Calculated properties

formula; space group; case; theory; remark; E_f [eV]
WS2; -; neutral W-site vacancy (V_{W}) in a sheet, 36-atom host supercell, S-rich regime; DFT-PBEsol; doubtful: it includes the strain energy of another functional's geometry; 4.2
Nb3CP2; R32; neutral interstitial O atom (O_{i}), 24-atom supercell, referenced to the pure elements; DFT-r2SCAN; doubtful: it includes the strain energy of another functional's geometry; -2.3
MgO; Fm-3m; neutral O vacancy, 54-atom cell, Mg-rich; DFT-r2SCAN; -; 1.5
ZnMgSiO4; Imma; neutral Si-on-Zn antisite defect (Si_{Zn}), 28-atom supercell, referenced to the pure elements; MACE-MPA-0 (machine-learned potential); -; 1.1